First-principles data

LAK on r2SCAN geometries predicts that an O atom (bonded to 2 In and 1 Ga; 3.87 Å from the defect) at interstitial H (charge +1; as a hydroxyl; nearest metals Ga at 2.4 Å, Ga at 2.5 Å, In at 2.5 Å, In at 2.6 Å and Zn at 3.3 Å) in amorphous InGaZnO4 (remark: such values missed their lab check; a learned potential made the glass) has an oxygen-17 quadrupolar coupling C_Q of -3.99 MHz.